{"compound": "cubic Sn5C3", "space_group": "P-43m, No. 215", "method": "DFT-PBE", "formation energy [eV atom⁻¹]": 0.95}